Simulation summary

rev-vdW-DF2 gives a sheet of GeSb2Se4 (+1.5% biaxial strain in its plane) (remark: doubtful) a WF of 5.89 eV. rev-vdW-DF2 predicts that a sheet of NbSe2 has a WF of 5.12 eV. PBEsol gives a sheet of Sn2WCrS8 (both in-plane lattice constants changed by +4.5%) (remark: doubtful) a WF of 3.99 eV. r²SCAN predicts that a sheet of NbSn3S8 has a WF of 5.92 eV. LDA predicts that a sheet of HfSTe (both in-plane lattice constants changed by +1%) has a WF of 4.92 eV. LDA predicts that a sheet of VOBr (both in-plane lattice constants changed by +1.5%) has a WF of 4.92 eV. PBE+D4 predicts that a sheet of AgGaSSe (remark: doubtful) has a WF of 5.29 eV. r²SCAN predicts that a sheet of Ge4SSe7 (remark: doubtful) has a WF of 5.86 eV. PBE predicts that a sheet of VSe2 has a WF of 5.01 eV. LDA gives a sheet of Ti2STe2Se a WF of 5.25 eV. r²SCAN predicts that a sheet of NbO2 has a WF of 7.19 eV. HSE06 gives a sheet of TiSSe (remark: doubtful: this k-mesh is coarse for a metal) a WF of 5.38 eV. LDA gives a sheet of Ti2SSe3 a WF of 5.60 eV. HSE06 gives a sheet of Pt2OTe (remark: doubtful: this k-mesh is coarse for a metal) a WF of 4.88 eV. PBE+D3(BJ) gives a sheet of C (remark: doubtful) a WF of 4.25 eV. MS2 gives a sheet of WTe2 (constrained to the SnTe2 lattice) (remark: doubtful) a WF of 5.01 eV. PBEsol gives a sheet of WSnSe4 a WF of 5.15 eV. PBEsol gives a sheet of ZrTe2 a WF of 4.90 eV. WC predicts that a sheet of HfZrSe2Te2 (remark: doubtful) has a WF of 4.94 eV. PBEsol gives a sheet of SnSSe (on the lattice of WSSe) (remark: doubtful) a WF of 5.40 eV. vdW-DF-cx predicts that a sheet of Sn4S5Te2Se (remark: doubtful) has a WF of 5.19 eV. PBE gives a sheet of RuOCl2 (both in-plane lattice constants changed by -1%) a WF of 5.63 eV. PBE gives a sheet of TiSe2 a WF of 5.35 eV. r²SCAN gives a sheet of CdWMoO6 a WF of 4.70 eV. PBE gives a sheet of NbWTe3S (constrained to the NbWSe3S lattice) a WF of 4.65 eV. PBEsol gives a sheet of PbSnGeSe4 (remark: doubtful) a WF of 5.64 eV. PBEsol gives a sheet of ZrSeTe (-1% in-plane uniaxial strain perpendicular to the shortest lattice vector) a WF of 4.94 eV. r²SCAN+rVV10 predicts that a sheet of MoSnS2Te2 (remark: doubtful) has a WF of 4.81 eV. PBE gives a sheet of TaAsCl (uniaxial strain of +3.2% parallel to the shortest primitive vector) (remark: doubtful: the cells may differ in a second way, such as a distortion that only some of them made, so their differences needn't come from the stated change) a WF of 5.19 eV. PBE predicts that a sheet of Hf3VSe8 (remark: doubtful) has a WF of 5.45 eV. optB88-vdW gives a sheet of Ta2W2MoS10 a WF of 6.01 eV. PBEsol predicts that a sheet of Cu2SeTe (remark: doubtful) has a WF of 5.55 eV.